Calculated properties

Ru2IrAg (Pmmm); vdW-DF3-opt2; density of states within about 0.2 eV of the Fermi energy 1.165 states/eV per atom; average vF 3.449 10⁵ m/s